Simulation summary

According to PET-OMAD-S (machine-learned potential), a neutral Ta vacancy (site 2 of 2) in HfTa4Nb2C7 (C2/m) (28-atom cell, from the pure elements) has a formation enthalpy of 4.93 eV.